First-principles data

Within r2SCAN on HSE06 geometries, a silicon–scandium defect pair (Si_Hf–Sc_Hf) in ferroelectric orthorhombic hafnium(IV) oxide (charge -2, spin 1/2, about C1 symmetry, nucleus: O with 1 Si at 1.68 Å and 2 Hf at 2.17 to 2.22 Å, 1.68 Å from the atom with the most spin) (remark: the electron may be partly the host's own; the sign means little, as η is near 1) is found to have a ¹⁷O quadrupolar coupling constant CQ of 2.99 MHz. The ligand transfer F* + AlCl(CH3)2 → Cl* + AlF(CH3)2, which hands Cl to a top Sn atom (originally bonded to 5 O and 1 F) on fluorine-terminated rutile SnO2(110) at 9.3 F nm⁻² (periodic surface cell, 1.29 nm² in area) was studied in r2SCAN+rVV10 (remark: a structure isn't fully relaxed; its electronic state is in doubt; other bonds change too; sensitive to the slab's thickness; the saddle covers only part of the step), where its ΔZPE of the transition state relative to the separated reactants equals 0.00 eV. Within r2SCAN meta-GGA, the recoil ejection of Ga from the surface of GaN(0001), with three Cl for every four top Ga atoms (kick along the outward normal to the Ga atom, which has 3 Ga-N and 2 Ga-Cl bonds to the surface and lies 2.12 Å below the highest atom, 1.05 nm² cell at 0 K) (remark: not checked against measurements) is found to have a rigid dissociation energy for loss of neutral Ga (no atoms relaxed) of 10.07 eV. Within r2SCAN meta-GGA, an ordered alloy with Bi substituting for 1 of 16 W atoms in W (wolfram) in Im-3m (uncharged W15Bi ordered cell, symmetry Pm-3m) is found to have an average cell edge a reduced to the host unit cell of 3.192 angstrom. The reaction Ca-O + HF → Ca-F + H-O of one molecule with one Ca-O bond in CaMgSi2O6 glass (at one 2.36 Å bond picked as typical, with the attacked Ca bonded to 6 O, and the leaving O to 1 Si, 1 Mg and 1 Ca at angles of 104° and 129° to the bond, with the molecule beside it, before it reacts) was studied in r2SCAN+rVV10 (remark: a learned potential made the glass; other bonds change too), where its net Bader charge of the calcium atom under attack equals 1.66 e, its QTAIM charge of the leaving O atom equals -1.61 e, its QTAIM charge of the molecule's F atom equals -0.82 e and its net atomic charge of the transferred H from Bader analysis equals 0.71 e. Within transition-state theory on r2SCAN+rVV10, the reaction O-H* + SiH2Me2 → O-SiHMe2* + H2 (first ligand exchange) on α-cristobalite SiO2(101) with a single-silanol surface concentration of 4.9 × 10¹⁴ cm⁻² (simulation box cross-sectional area: 1.63 nm2) (remark: this method missed its lab check on barriers) is found to have a log10 reaction rate (s⁻¹ per free site, from the gas, 1 Torr, 100 °C) of -14.5, a log10 reaction rate (s⁻¹ per free site, from the gas, 1 Torr, 200 °C) of -11.2, a log10 reaction rate (s⁻¹ per free site, from the gas, 1 Torr, 300 °C) of -9.0, a log10 reaction rate (s⁻¹ per free site, from the gas, 1 Torr, 400 °C) of -7.4, a log10 k for the surface reaction of the adsorbed reactant (k in s⁻¹, 100 °C) of -8.3 and a log10 k for the surface reaction of the adsorbed reactant (k in s⁻¹, 200 °C) of -4.0. the reaction Al(CH3CH(CH2)CH3)3* → Al(CH3CH(CH2)CH3)2* + CH3CH(CH2)CH3* on Al-terminated RuAl(100) was studied in optB88-vdW//rev-vdW-DF2 (remark: the same calculation in rev-vdW-DF2 missed its lab check), where its activation energy (Ea) relative to the adsorbed reactant state equals 0.62 eV. the reaction cyclo[CH2CH2CH2CH2CH]* → cyclo[CH2CH2CH2CHCH]* + H* on Mo/N-terminated β-Mo2N(001) was studied in optB88-vdW//rev-vdW-DF2 (remark: the same calculation in rev-vdW-DF2 missed its lab check), where its activation energy (Ea) relative to the adsorbed reactant state equals 0.49 eV.